Calculated properties

crystal  space group  method  formation energy [eV per atom]
V-Cr-W compound V₈CrW  C2/m  MACE-MPA-0 (machine-learned potential)  -0.04